Computed values

Q: What does HISS give for SrFeCoSi2 [I-4m2, no. 119] ((001) plane strained biaxially by +1.5%)?
A: The computed band-gap energy is 0.00 eV.

Q: What does r²SCAN give for Sc3PdGa2 [P4/mmm, no. 123]?
A: The computed band-gap energy is 0.00 eV.

Q: What does mTASK give for NaAlSe2 [C2]?
A: The computed band-gap energy is 5.76 eV.

Task: estimate the HSE06 result for Be4Si3CN8 [C2, no. 5].
Answer: computed band-gap energy 4.91 eV

Task: estimate the r²SCAN0+SOC result for PbCd4S3Se2 [C2/m, no. 12].
Answer: computed band-gap energy 1.80 eV

Task: estimate the HSE06 result for CaBe2PAs [I4mm, no. 107].
Answer: computed band-gap energy 1.29 eV

Q: What does DSH give for BeMg2Zn2Te5 [R3m, no. 160]?
A: The computed band-gap energy is 3.17 eV.

Q: What does LDA give for LaCoNiAs2 [I-4m2, no. 119]?
A: The computed band-gap energy is 0.00 eV.

Task: estimate the HSE06 result for geikielite (MgTiO3) [R-3, no. 148] ((11-20) plane strained biaxially by +2%).
Answer: computed band-gap energy 5.14 eV
Experiment gives unstrained MgTiO3 (R-3) a band gap of 3.7 eV (298 K).

Task: estimate the HISS result for RbKTl2Cu4Te4 [C2/m, no. 12].
Answer: computed band-gap energy 1.52 eV

Q: What does AM05 give for K2NiF4-type Ba2SnO4 (+2% [110] uniaxial strain)?
A: The computed band-gap energy is 2.73 eV.

Q: What does HSE06+D3(BJ) give for InGa5Te3Se3 [Cm]?
A: The computed band-gap energy is 1.61 eV.

Q: What does evGW0@PBEsol give for Li6OTe2 [Fm-3m, no. 225]?
A: The computed band-gap energy is 2.06 eV.

Task: estimate the HSE03 result for chalcopyrite AgInSe2 (-3% [110] uniaxial strain).
Answer: computed band-gap energy 0.82 eV
Measurements on unstrained AgInSe2 (chalcopyrite, I-42d) find a band gap of 1.24 eV.

Q: What does SOGGA give for Sc2SeP [R-3m]?
A: The computed band-gap energy is 0.00 eV.

Task: estimate the GGA-PBEsol result for EuCo2Ge2 [I4/mmm, no. 139].
Answer: computed band-gap energy 0.00 eV

Task: estimate the WC result for Pt4Au [R-3m].
Answer: computed band-gap energy 0.00 eV

Q: What does HSE06 give for MgSn [Pm-3m, no. 221] (using the InSn cell parameters)?
A: The computed band-gap energy is 0.00 eV.

Task: estimate the HSE06 result for Cs4Mg2Cd2As3P [Fmm2, no. 42].
Answer: computed band-gap energy 1.29 eV

Task: estimate the LDA result for Zn2ZrO4 [Fd-3m, no. 227].
Answer: computed band-gap energy 2.98 eV

Q: What does HSE06 give for BaO2 [Immm, no. 71]?
A: The computed band-gap energy is 3.99 eV.

Task: estimate the HSE06 result for Pb2O3 [P21/c, no. 14] (+2% [100] uniaxial strain).
Answer: computed band-gap energy 1.97 eV

Task: estimate the HSEsol result for TiNbMoSi5 [P4/mmm, no. 123] (using the TiNbMoAl5 cell parameters).
Answer: computed band-gap energy 0.00 eV

Task: estimate the HSE06 result for alpha-B [R-3m, no. 166] (+1.5% [11-20] uniaxial strain).
Answer: computed band-gap energy 2.18 eV
In experiments on unstrained B (β (rhombohedral), R-3m), the band gap is 1.6 eV.

Task: estimate the HSE03 result for YbHgSn [P63mc, no. 186] ((0001) plane strained biaxially by +2%).
Answer: computed band-gap energy 0.00 eV

Task: estimate the evGW0@r²SCAN result for half-Heusler TiPtGe [F-43m, no. 216] ((110) plane strained biaxially by -3%).
Answer: computed band-gap energy 1.21 eV

Task: estimate the r²SCAN result for AgInTe2 [I-42m, no. 121].
Answer: computed band-gap energy 1.36 eV
In experiments on AgInTe2 (chalcopyrite, I-42d), the band gap is 0.96 eV.

Q: What does HSE06 give for YLaSi2 [Amm2, no. 38] (using the CaLaSi2 cell parameters)?
A: The computed band-gap energy is 0.00 eV.

Q: What does GAM give for W3Mo [Pmm2]?
A: The computed band-gap energy is 0.00 eV.

Task: estimate the LDA+SOC result for LiSrP [P-6m2, no. 187].
Answer: computed band-gap energy 0.68 eV

Task: estimate the HSE06 result for CsLiSnBr4Cl2 [C2, no. 5] ((001) plane strained biaxially by -3%).
Answer: computed band-gap energy 3.43 eV

Task: estimate the r²SCAN result for TaGaSeCl4 [C2, no. 5].
Answer: computed band-gap energy 1.96 eV